{"formula": "CdBeS2 (cadmium beryllium sulfide)", "sg": "Pmc2_1", "case": "Be vacancy (V_Be) diffusion, ion charge: 2, path: the easiest", "xc": "HSE06 on a learned potential's paths", "migration barrier Em [eV]": 1.34}
{"formula": "GaAs", "case": "Cr migration by the interstitial mechanism, zinc-blende, charge +1, unpaired electrons: 5", "xc": "RPA+ on HSE06's orbitals", "3D migration barrier [eV]": 0.49}
{"formula": "SiO2", "sg": "P3221", "case": "B migration by the interstitial mechanism, α-quartz, charge +3", "xc": "HSE06", "migration energy barrier along the [0 0 1] direction [eV]": 0.75}
{"formula": "ZnSe", "case": "Ru migration by the interstitial mechanism, zinc-blende, charge 0, unpaired electrons: 2", "xc": "RPA+ on r2SCAN's orbitals", "remark": "this method missed its lab check", "3D migration barrier [eV]": 0.81}
{"formula": "zinc-blende CdTe", "case": "migration of the Cu interstitial, charge state +1", "xc": "RPA+ on HSE06's orbitals", "remark": "this method missed its lab check", "3D migration barrier [eV]": 0.44}
{"formula": "Sc2O3", "sg": "Ia-3", "case": "Zr migration by the interstitial mechanism, bixbyite, charge +4", "xc": "HSE06", "3D migration barrier [eV]": 2.71}
{"formula": "wurtzite BeO", "sg": "P6_3mc", "case": "Be-vacancy-assisted migration of Be-site Ni, charge state -2, unpaired electrons: 2", "xc": "r2SCAN", "migration barrier in the (0 0 1) plane [eV]": 1.79, "highest saddle-point energy for solute jumps [eV]": 0.51, "3D migration energy Em (upper bound) [eV]": 1.92}
{"formula": "rutile TiO2", "sg": "P4_2/mnm", "case": "migration of the Pt interstitial, charge state +2", "xc": "HSE06", "migration energy barrier along the [0 0 1] direction [eV]": 1.03}
{"formula": "antiperovskite SnSc3C", "case": "Sc vacancy (V_Sc) diffusion, path: the easiest", "xc": "r2SCAN on a learned potential's paths", "migration barrier Em [eV]": 1.83}
{"formula": "bulk 2H-MoS2", "case": "migration of the Ni interstitial, charge state 0", "xc": "RPA+ on HSE06's orbitals", "remark": "The program warned of gap_may_close; this method missed its lab check", "migration barrier in the (0 0 1) plane [eV]": 1.06}
{"formula": "zinc-blende BN", "sg": "F-43m", "case": "migration of the Cu interstitial, charge state +1", "xc": "r2SCAN", "3D migration barrier [eV]": 0.52}
{"formula": "rock-salt SrS", "case": "Sr vacancy (V_Sr) diffusion, charge state -2", "xc": "CCSD(T) embedded in RPA+", "remark": "not checked against measurements", "migration barrier for a nearest-neighbor hop of 4.27 Å [eV]": 1.98}
{"formula": "ZnTi2N MAX phase", "case": "migration of the Zn interstitial, path: the easiest", "xc": "r2SCAN on a learned potential's paths", "migration barrier Em [eV]": 0.10}
{"formula": "orthorhombic YF3", "sg": "Pnma", "case": "migration of the Cr interstitial, charge state 0, unpaired electrons: 4", "xc": "HSE06", "migration energy barrier along the [0 1 0] direction [eV]": 0.32}
{"formula": "zinc-blende AlAs", "sg": "F-43m", "case": "As-vacancy-assisted migration of As-site N, charge state +1", "xc": "HSE06", "3D migration barrier [eV]": 3.08, "highest saddle-point energy for solute jumps [eV]": 3.08}
{"formula": "HfTiO4 (hafnium titanium oxide)", "sg": "P-1", "case": "O vacancy (V_O) diffusion, ion charge: -2, path: the easiest", "xc": "HSE06 on a learned potential's paths", "migration barrier Em [eV]": 0.56}
{"formula": "hcp Ru", "sg": "P6_3/mmc", "case": "Ru-vacancy-assisted migration of Ru-site Re", "xc": "r2SCAN", "3D migration barrier [eV]": 2.40, "highest saddle-point energy for solute jumps [eV]": 2.40, "activation energy for diffusion [eV]": 5.27, "vacancy formation energy [eV]": 2.89, "vacancy–solute binding energy (positive values indicate attraction) [eV]": 0.02}
{"formula": "3C-SiC", "case": "migration of the K interstitial, charge state +1, unpaired electrons: 2", "xc": "RPA+ on r2SCAN's orbitals", "remark": "If the spin changes on the way, to 0 unpaired electrons, the barrier in r2SCAN could be as low as 1.42 eV; If the spin changes on the way, to 0 unpaired electrons, the barrier in HSE06 could be as low as 1.24 eV; this method missed its lab check", "3D migration barrier [eV]": 1.63}
{"formula": "zinc-blende BAs", "sg": "F-43m", "case": "migration of the Fe interstitial, charge state 0, unpaired electrons: 2", "xc": "HSE06", "3D migration barrier [eV]": 2.06}
{"formula": "bulk 2H-WS2", "sg": "P6_3/mmc", "case": "migration of the Pd interstitial, charge state 0", "xc": "r2SCAN", "migration barrier in the (0 0 1) plane [eV]": 0.60}
{"formula": "WMoSe4 (tungsten molybdenum selenide)", "sg": "P-6m2", "case": "migration of the Se interstitial, path: the easiest", "xc": "r2SCAN+rVV10 on a learned potential's paths", "migration barrier Em [eV]": 0.31}
{"formula": "wurtzite GaN", "case": "migration of the Ge interstitial, charge state +2", "xc": "HSE06", "remark": "this method missed its lab check", "migration barrier in the (0 0 1) plane [eV]": 0.85}
{"formula": "wurtzite ZnO", "sg": "P6_3mc", "case": "Zn vacancy (V_Zn) diffusion, ion charge: 2, path: the easiest", "xc": "r2SCAN on a learned potential's paths", "migration barrier Em [eV]": 0.94}
{"formula": "HfO2", "sg": "Pca21", "case": "Ta migration by the interstitial mechanism, polar orthorhombic, charge +5", "xc": "HSE06", "migration energy barrier along the [0 0 1] direction [eV]": 2.66}